Calculated properties

amorphous InGaZnO4 of low density (5.53 g/cm³), In atom (bonded to 5 O; 3.46 Å from the defect) at an O vacancy holding one H (charge -1; as H on metal; the missing O was bonded to 1 In and 2 Ga; nearest metals Ga at 1.6 Å, In at 2.1 Å, Ga at 2.5 Å, Zn at 3.4 Å and In at 3.5 Å) by r2SCAN meta-GGA (remark: not checked against measurements; a learned potential made the glass; metals trap two of the electrons, and in HSE06 such forms are almost never as stable as charge +1; includes a lasting rearrangement of the glass; without the cell's charged background, about 0.2 eV higher per unit of positive charge; with the core hole its sign may differ) -> In 1s binding energy shift in the initial-state approximation, relative to the In mean in the pristine film 0.13 eV, ΔEB(In 1s, initial state) with respect to the same site in the defect-free cell -0.27 eV